1. rutile zinc fluoride: r²SCAN vibrational Helmholtz free energy at 50 K 47 meV per atom, vibrational Helmholtz free energy at 100 K 45 meV per atom, vibrational Helmholtz free energy at 200 K 33 meV per atom, vibrational Helmholtz free energy at 298 K 12 meV per atom, vibrational Helmholtz free energy at 600 K -94 meV per atom, vibrational Helmholtz free energy at 1000 K -291 meV per atom
2. Bi<sub>2</sub>GeTe<sub>4</sub> (R-3m), electron carriers: r2SCAN + SOC (remark: The undoped crystal's own electrons and holes change the coefficient by 10 μV/K or more up to 10¹⁸ per cm³ at 300 K, up to 10¹⁹ at 600 K and up to 10²⁰ at 900 K, and the second set's often at heavier doping and lower temperature too. Those values, of which some even have their sign reversed, hang on the gap, and on giving electrons and holes the same relaxation time. r2SCAN usually makes a gap too narrow. HSE06 gives these bands a gap of 0.07 eV) highest power factor normalised by the relaxation time at room temperature 3.2 ×10¹⁰ W/(m K² s), highest power factor normalised by the relaxation time at 600 K 24 ×10¹⁰ W/(m K² s), highest power factor normalised by the relaxation time at 900 K 52 ×10¹⁰ W/(m K² s)